Computed values

Task: estimate the RPBE//rev-vdW-DF2 result for CH<sub>3</sub>CHCHN(CH<sub>3</sub>)CH<sub>3</sub> surface species on a Ni<sub>2</sub>Al<sub>3</sub>(10-11) slab with aluminum termination (remark: the same calculation in rev-vdW-DF2 missed its lab check on binding energies).
Answer: Gibbs free energy change on adsorption (harmonic) at 200 °C and 10 Pa 0.57 eV, Gibbs free energy change on adsorption (harmonic) at 300 °C and 10 Pa 0.88 eV and Gibbs free energy change on adsorption (harmonic) at 400 °C and 10 Pa 1.19 eV